Computed values

Crystal, Symmetry, System, Functional, Remark, Result
MnAu5Cu, P4/mmm, "neutral Mn interstitial, 28-atom cell, from the pure elements", vdW-DF-cx, doubtful: it includes the strain energy of another functional's geometry, E_f -0.39 eV
Cs2SrZn2S4, C2/m, "(010) surface, 6.1 Å film", r²SCAN, -, surface energy 0.56 J/m^2
Nb6PdGa, "Pm-3, no. 200", "indium on the gallium site (In_Ga), substituted fraction x = 1/4", HSE06, -, electronic density of states near the Fermi level (within about 0.4 eV) 0.949 states/eV per atom
K2CdO2(010) slab, "Pbcn, no. 60", 9.2 Å slab, PET-OMat-S (machine-learned potential), -, surface energy 0.53 J/m^2
hexagonal lithium cadmium borate, -, "neutral lithium-on-cadmium antisite (Li_Cd), 36-atom supercell", PBEsol, doubtful, net spin magnetisation per cell 0.334 Bohr magnetons; largest atomic spin magnetic moment 0.044 Bohr magnetons
LaTiPO, P4/nmm, "S substituting for P, 1 in 8", HSE06, -, electronic density of states near the Fermi level (within about 0.4 eV) 0.305 states/eV per atom
Cu3AsS4, "P-43m, no. 215", "silver on the copper site (Ag_Cu), substituted fraction x = 1/12", r²SCAN, -, electronic density of states near the Fermi level (within about 0.4 eV) 0.355 states/eV per atom
LiTl2SbCl6, "C2/m, no. 12", -, HSE06, -, cell length a 12.66 Å; lattice constant b 7.334 Å; cell parameter along the c axis 7.406 Å
InGa2Al3P6, "P3m1, no. 156", -, WC, -, calculated widest gap in the density of states around E_F 1.091 eV; calculated ε(lowest unoccupied) − ε(highest occupied) 1.091 eV
caesium lead bromide, "Cmcm, no. 63", -, r²SCAN, -, calculated band gap 3.17 eV
Y2Mo2Ge2C, -, "slab model of the (100) surface, approximately 9 Å thick, indexed in the ordered unit cell, with W on the outermost Mo sites", PBEsol, -, electronic density of states near the Fermi level (within about 0.2 eV) 0.556 states/eV per atom
Ge2STe, P21/m, "(010) surface, 4.0 Å film", HSE06+BSE, -, E_b^exc of the direct-exciton ground state 0.488 eV